Computed values

r2SCAN+rVV10 predicts that the band of the rock of CH3 bonded to Si (mixed with the antisymmetric Si-C stretch of CH3 bonded to Si; the 2nd highest in wavenumber of 3 such; 2 modes per cell) at the reacting site after the step SiMe3Cl → SiMe3* + Cl* on clean monoclinic HfO2(-111) surface (1.3 nm² cell) (remark: the product may have lower forms) has a contribution of the assigned motion to the band of 55 %.

r2SCAN+rVV10 predicts that the band of the rock of CH3 bonded to C (mixed with the rock of CH2 bonded to two C; rock of CH2 bonded to C and Si; one mode per cell) at the reacting site after the step Si-H* + Si(nPr)Cl3 → Si-Si(nPr)Cl2* + HCl on Si(100)-(2×1) with the dangling bond of each dimer atom saturated by H (1.2 nm² cell) (remark: the product may have lower forms) has a contribution of the assigned motion to the band of 31 %.

r2SCAN+rVV10 predicts that the band of the umbrella of CH3 bonded to N (mixed with the antisymmetric deformation of CH3 bonded to N; 10 modes per cell) at the reacting site after the step Ta(NMe2)5 → Ta(NMe2)4* + NMe2* on bare Ru(0001) (1.0 nm² cell) (remark: the product may have lower forms) has a contribution of the assigned motion to the band of 70 %.

r2SCAN+rVV10 gives the band of the skeletal bend at CH bonded to two C and two Mo (mixed with the Mo-C stretch of CH bonded to two C and Mo; the lower in wavenumber of 2 such; 2 modes per cell) at the reacting site after the step aniline → NHPh* + H* (aniline dissociates at a bond to H) on bare Mo(110) (1.1 nm² cell) (remark: the product may have lower forms) a contribution of the assigned motion to the band of 35 %.

r2SCAN+rVV10 predicts that the band of the Al-O stretch of OH bonded to two Al (mixed with the bend of OH bonded to two Al; the lower in wavenumber of 2 such; one mode per cell) at the reacting site after the step O-H* + Hf(MeCp)2Me(OMe) → O-Hf(MeCp)2(OMe)* + CH4 on hydroxyl-covered (0001) face of alpha-Al2O3 with 15.3 bridged OH groups/nm² (1.4 nm² cell) (remark: the product may have lower forms; less sure, as it couples to atoms that were held) has a contribution of the assigned motion to the band of 31 %.

r2SCAN+rVV10 gives the band of the bend of OH bonded to Si (mixed with the Si-O stretch of OH bonded to Si; 2 modes per cell) at the reacting site after the step O-HfI3* + H2O → O-HfI2(OH)* + HI (earlier: HfI4 binds at O-H and loses I as HI) on Q³ α-cristobalite SiO2(101) surface (4.9 SiOH nm⁻²) (1.6 nm² cell) (remark: the product may have lower forms) a contribution of the assigned motion to the band of 63 %.

r2SCAN+rVV10 gives the band of the rock of CH3 bonded to C (mixed with the twist of CH2 bonded to C and Zn; the lower in wavenumber of 2 such; 2 modes per cell) at the reacting site after the step O-H* + ZnEt2 → O-ZnEt* + C2H6 on amorphous InGaZnO4 with 6.9 OH/nm² (1.2 nm² cell) (remark: one small patch, and a learned potential made the glass; noisy force constants; the product may have lower forms) a contribution of the assigned motion to the band of 46 %.

r2SCAN+rVV10 predicts that the band of the bend of CH bonded to two C and Co (mixed with the C-C stretch of CH bonded to two C and Co; the 4th highest in wavenumber of 6 such; 2 modes per cell) at the reacting site after the step CoCp(CO)2 → Co(C5H5)(CO)* + CO* on bare Ir(111) surface (1.0 nm² cell) (remark: the product may have lower forms) has a contribution of the assigned motion to the band of 56 %.

r2SCAN+rVV10 gives the band of the rock of NH2 bonded to Si (the lower in wavenumber of 2 such; 2 modes per cell) at the reacting site after the step Ru(dmbd)(CO)3 → Ru(dmbd)(CO)2* + CO (dmbd = 2,3-dimethylbutadiene) on (0001)-oriented β-Si3N4 with 6.0 NH2 and 6.0 NH surface species per nm² (1.5 nm² cell) (remark: the product may have lower forms) a contribution of the assigned motion to the band of 75 %.